With r2SCAN on r2SCAN+rVV10 geometries, we obtain for a surface Ge atom (bonded to 2 Ge, and to O of the adsorbate; 0.8 Å below the adsorbate-free surface's top heavy atom) beside reacted N2O (split into N2 (with no bond to the surface) and O (on Ge)) on Ge(100)-p(2×2) (clean, buckled dimers) (surface concentration Γ = 0.78 nm⁻²) (remark: other products may be lower) a Bader charge of Ge (ground state) of 0.74 e.